DFT results

a bilayer of GaSe-type Ga2SSe (S-Ga-Ga-Se from the bottom) on ZrS2 in AbC BaaB stacking, sites lettered from the bottom, anions in capitals, strained to a common lattice by DFT-LDA (remark: not checked against measurements) -> valence band edge referenced to the upper vacuum level -5.971 eV, CBM vs. vacuum (top surface) -5.373 eV
HfSSe on HfSe2 with the Se plane at the interface (Se-Hf-S upward), AbC BcA stacking, stacking notation starts at the bottom, capitals mark anions, common in-plane lattice imposed on the layers by HSE06 on r²SCAN+rVV10 geometries (remark: not checked against measurements) -> energy of the valence band top at the Gamma point measured from the vacuum level above -5.935 eV, layer 1 contribution to the VBM (layers counted from the bottom) 99 %, layer 2 contribution to the VBM (layers counted from the bottom) 1 %, conduction band minimum at M relative to the top vacuum level -4.849 eV, layer-projected weight of the conduction band minimum (CBM) on layer 1 from the bottom 55 %, layer-projected weight of the conduction band minimum (CBM) on layer 2 from the bottom 45 %
PtSSe-on-PtSe2 bilayer, AbC AbC stacked, with the PtSSe layer ordered S-Pt-Se upward, stacking notation starts at the bottom, capitals mark anions, common in-plane lattice imposed on the layers by HSE06 on r²SCAN+rVV10 geometries (remark: not checked against measurements) -> valence band edge vs. the vacuum level above the top surface (at 0.21 of the way along Γ→K) -5.086 eV, layer 1 contribution to the VBM (layers counted from the bottom) 62 %, layer 2 contribution to the VBM (layers counted from the bottom) 38 %, vacuum-aligned CBM (top-side vacuum, 0.52 of the way from Γ to M) -4.046 eV, layer-projected weight of the conduction band minimum (CBM) on layer 1 from the bottom 27 %, layer-projected weight of the conduction band minimum (CBM) on layer 2 from the bottom 73 %
SnSSe(Se-Sn-S)/GaSe in AbbA CaB stacking, SnSSe on top and its atoms listed from the bottom, stacking notation starts at the bottom, capitals mark anions, common in-plane lattice imposed on the layers by optB86b-vdW (remark: not checked against measurements) -> valence band edge referenced to the upper vacuum level -6.211 eV, CBM vs. vacuum (top surface) -5.639 eV